First-principles data

1. aqueous [Ni(C6H8N3O2)(H2O)3]⁺, octahedral, triplet, ligand bound by 1 amine N, 1 carboxyl O and 1 ring N, protonated at ring N; ligand, in any protonation state: L-histidinate: ωB97M-V/SMD//B3LYP-D4 with no outer waters Ni-N(ring) bond order (Wiberg) 0.23, Ni-O(carboxyl) bond order (Wiberg) 0.19, Ni–N(amino) WBI 0.23, Ni–O(H2O) WBI 0.14
2. [Ni(C2H4N4)(OH)(H2O)4]+ in water, octahedral, triplet, ligand bound by 1 ring N, protonated at ring N; ligand, in any protonation state: 3-amino-1,2,4-triazole: ωB97M-V/SMD//B3LYP-D4 with no outer waters Ni-N(ring) bond order (Wiberg) 0.23, Ni–hydroxido Wiberg BO 0.27, lowest Ni–O(H2O) WBI 0.13, greatest Ni–O_w Wiberg index among the water ligands 0.15